Simulation summary

Ga2Se5 in C2/m, No. 12, two-dimensional crystal, 2-layer-thick film
functional: r2SCAN+D3(BJ)
calculated E_g: 1.59 eV

Sc6Sn2O in P-3m1, No. 164, (0001) surface plane, 15.3 Å thick film
functional: DFT-HSE06
density of electronic states g(E) within roughly 0.2 eV on either side of the Fermi level: 0.778 states/eV per atom

Pt3Ag5 in R-3m, neutral Ag vacancy (site 3 of 3), 32-atom cell, Pt-rich
functional: vdW-DF2
remark: doubtful: it includes the strain energy of another functional's geometry
energy of formation: -0.50 eV

rhombohedral BiAlO3 in R3c
functional: WC
remark: doubtful: it includes the strain energy of another functional's geometry
heat of formation: -2.16 eV/atom

HfTaSSe3 in P3m1, No. 156, neutral tantalum-on-hafnium antisite defect, supercell of 24 atoms
functional: DFT-r2SCAN
density of electronic states g(E) within roughly 0.4 eV on either side of the Fermi level: 0.419 states/eV per atom

In5Al3Sb8 in Cm, No. 8, neutral interstitial aluminum, 48-atom supercell, elemental reference states
functional: DFT-HSE06
remark: doubtful: it includes the strain energy of another functional's geometry
energy of formation: 2.41 eV

YAu2In, (110)-cut slab, with a thickness of about 7 Å
functional: DFT-PBEsol
lattice constant a: 4.869 angstrom
unit-cell edge length b: 6.885 angstrom
nearest-neighbor distance averaged over all atoms: 2.948 angstrom
thickness d from the bottommost to the topmost atom: 4.952 angstrom

Hf2Zr2TiN5 in I4mm, No. 107, (110) surface plane, 9.0 Å thick film
functional: DFT-HSE06
density of electronic states g(E) within roughly 0.2 eV on either side of the Fermi level: 0.328 states/eV per atom

AlAs (aluminium arsenide), (110) surface plane, 8.0 Å thick film
functional: PBE0@PBE
CBM depth below vacuum: 3.66 eV
experiment: AlAs (F-43m): electron affinity = 3.56 eV

CaMg2Cu2, (010)-cut slab, ca. 9 Å thick, in the ordered crystal's own setting, outermost Mg sites occupied by In
functional: DFT-r2SCAN
WF: 3.78 eV

TiNi2 in P63/mmc, No. 194
functional: DFT-PBEsol
heat of formation: -0.38 eV/atom

face-centered cubic cobalt metal
functional: DFT-r2SCAN
lattice constant a: 3.512 angstrom
experiment: a = 3.561 Å (cubic)

CsBiSe2 in R-3m, No. 166, substitutional lead impurity at the bismuth site, 1 in every 7 substituted
functional: DD-RSH-CAM
calculated maximum gap around the Fermi energy: 0.861 eV
calculated electronic gap between occupied and empty levels: 0.684 eV
cell spin magnetic moment: 1 μB
largest on-site spin moment: 0.136 μB

Ba2AuP in Fm-3m
functional: MS1
remark: doubtful: it includes the strain energy of another functional's geometry
heat of formation: -0.95 eV/atom

TiNbPd2Si2 in Pmn21, No. 31
functional: DFT-r2SCAN
lattice constant a: 3.768 angstrom
unit-cell edge length b: 6.400 angstrom
unit cell dimension c: 7.410 angstrom

pyrite-type tin(IV) oxide in Pa-3, No. 205
functional: mBEEF
calculated maximum gap around the Fermi energy: 1.644 eV
calculated electronic gap between occupied and empty levels: 1.644 eV
experiment: SnO2 (P42/mnm): band gap = 3.6 eV (n-type)